{"formula": "BaRuSbF", "sg": "P4/nmm", "xc": "r2SCAN", "D_calc [g/cm3]": 6.88, "energy relative to competing phases [meV atom⁻¹]": 7, "atomization energy per atom [eV/atom]": 4.86, "DOS at EF [per eV per atom]": 0.20}
{"formula": "Ca2WPN5", "sg": "Pmc21", "xc": "r2SCAN", "D_calc [g/cm3]": 5.66, "atomization energy per atom [eV/atom]": 5.42}
{"formula": "Ag2 O6 Os1 Ru1", "sg": "Imma", "xc": "r2SCAN", "D_calc [g/cm3]": 7.70, "atomization energy per atom [eV/atom]": 4.51, "DOS at EF [per eV per atom]": 0.211}
{"formula": "Cl3 Cs2 I6 Ta3", "sg": "R-3", "xc": "rev-vdW-DF2", "D_calc [g/cm3]": 5.07, "energy relative to competing phases [meV atom⁻¹]": 32}
{"formula": "Mn2 Rh4 Sb3 Ti1", "sg": "Imm2", "xc": "r2SCAN+rVV10", "D_calc [g/cm3]": 8.89, "atomization energy per atom [eV/atom]": 4.97, "DOS at EF [per eV per atom]": 0.262}
{"formula": "FeSbO4", "sg": "Cmmm", "xc": "r2SCAN+U", "D_calc [g/cm3]": 6.01, "experiment": "FeSbO4 (rutile, P42/mnm): density 6 g/cm³ (powder)"}
{"formula": "Ga1 Ge2 Li3 Mg3", "sg": "P-62m", "xc": "PBE", "D_calc [g/cm3]": 3.18, "atomization energy per atom [eV/atom]": 2.41, "DOS at EF [per eV per atom]": 0.49}
{"formula": "KCuF4", "sg": "P4/mbm", "xc": "r2SCAN", "D_calc [g/cm3]": 3.60, "energy relative to competing phases [meV atom⁻¹]": -8, "atomization energy per atom [eV/atom]": 3.57}
{"formula": "Sc2Pt5In4", "sg": "P4/mmm", "xc": "r2SCAN", "D_calc [g/cm3]": 12.18, "energy relative to competing phases [meV atom⁻¹]": 56, "atomization energy per atom [eV/atom]": 5.04, "DOS at EF [per eV per atom]": 0.43}
{"formula": "PN2", "sg": "Pa-3", "xc": "PBE", "D_calc [g/cm3]": 3.64, "energy relative to competing phases [meV atom⁻¹]": 1011, "atomization energy per atom [eV/atom]": 3.90, "DOS at EF [per eV per atom]": 0.24}
{"formula": "Mg2ReTcO6", "sg": "R3", "xc": "r2SCAN", "D_calc [g/cm3]": 6.70, "energy relative to competing phases [meV atom⁻¹]": 65, "atomization energy per atom [eV/atom]": 5.55}
{"formula": "Hg1 N3 O6 Tl1", "sg": "R3", "xc": "r2SCAN", "D_calc [g/cm3]": 5.56, "energy relative to competing phases [meV atom⁻¹]": 116, "atomization energy per atom [eV/atom]": 3.40}